Computed values

Q: What does r²SCAN+rVV10 give for LuIr$_2$ in Fd$\bar{3}$m?
A: The cohesive energy is 7.46 eV/atom.

Task: estimate the r²SCAN+rVV10 result for monoclinic tungsten trioxide in P2$_1$/c.
Answer: cohesive energy 6.57 eV/atom
Experimentally, it has a cohesive energy of 2439.8 kJ/mol, or 6.3217 eV per atom (atomisation enthalpy at 298 K).

Task: estimate the RPA result for Ni3Ti-type TiPd$_3$ (at the r²SCAN equilibrium geometry).
Answer: cohesive energy 4.52 eV/atom

Task: estimate the r²SCAN+rVV10 result for chalcopyrite copper gallium sulfide.
Answer: cohesive energy 4.04 eV/atom

Task: estimate the DFT-r2SCAN result for fcc Ir in Fm-3m.
Answer: cohesive energy 7.12 eV/atom
Experimentally, Ir (Fm-3m) has a cohesive energy of 6.94 eV per atom (fcc).

Task: estimate the DFT-r2SCAN result for vacancy-ordered double perovskite Cs2SnBr6 in Fm-3m.
Answer: cohesive energy 2.84 eV/atom

Task: estimate the r²SCAN+rVV10 result for tetragonal scheelite BiVO4 in I41/a.
Answer: cohesive energy 5.32 eV/atom

Task: estimate the DFT-r2SCAN result for EuMg$_2$Sb$_2$ in P$\bar{3}$m1.
Answer: cohesive energy 3.06 eV/atom

Task: estimate the DFT-r2SCAN result for strontium germanate (SrGeO$_3$) in Pm$\bar{3}$m.
Answer: cohesive energy 5.25 eV/atom

Q: What does r²SCAN+rVV10 give for Ta$_5$Ge$_3$ in I4/mcm?
A: The cohesive energy is 7.18 eV/atom.

Task: estimate the DFT-r2SCAN result for lithium copper vanadate (LiCuVO$_4$) in Imma.
Answer: cohesive energy 5.10 eV/atom

Task: estimate the r²SCAN+rVV10 result for SrMn$_2$As$_2$ in P$\bar{3}$m1.
Answer: cohesive energy 3.92 eV/atom

Q: What does r²SCAN+rVV10 give for Ruddlesden-Popper Sr2TiO4 in I4/mmm?
A: The cohesive energy is 6.30 eV/atom.

Task: estimate the RPA result for L21 Rh$_2$CuSn (at the r²SCAN equilibrium geometry).
Answer: cohesive energy 4.90 eV/atom

Task: estimate the DFT-r2SCAN result for zinc-blende GaSb in F-43m.
Answer: cohesive energy 2.91 eV/atom
In the lab, it shows a cohesive energy of 2.96 eV per atom (heats of formation).

Task: estimate the DFT-r2SCAN result for zirconium silicon sulfide (ZrSiS) in P4/nmm.
Answer: cohesive energy 5.79 eV/atom

Q: What does r²SCAN+rVV10 give for hemimorphite (Zn$_4$Si$_2$O$_7$(OH)$_2$·H$_2$O)?
A: The cohesive energy is 4.62 eV/atom.

Task: estimate the r²SCAN+rVV10 result for Gd(NO$_3$)(OH)$_2$ in P2$_1$.
Answer: cohesive energy 4.77 eV/atom

Q: What does DFT-r2SCAN give for Bi2O2Se in I4/mmm?
A: The cohesive energy is 3.58 eV/atom.

Q: What does DFT-r2SCAN give for Li$_2$Mo$_2$O$_5$(SeO$_3$)$_2$ in Pmn2$_1$?
A: The cohesive energy is 4.69 eV/atom.

Q: What does r²SCAN+rVV10 give for D022 tantalum trialuminide in I4/mmm?
A: The cohesive energy is 5.25 eV/atom.
Measurements on TaAl3 (I4/mmm) find a cohesive energy of 4.79 eV per atom (DO22, derived from heat of formation).

Q: What does DFT-r2SCAN give for InNbO4 in P2/c?
A: The cohesive energy is 5.85 eV/atom.

Task: estimate the DFT-r2SCAN result for hexagonal Mn$_5$Si$_3$ in P6$_3$/mcm.
Answer: cohesive energy 4.15 eV/atom

Q: What does DFT-r2SCAN give for Be$_2$(BO$_3$)(OH) in Pbca?
A: The cohesive energy is 5.97 eV/atom.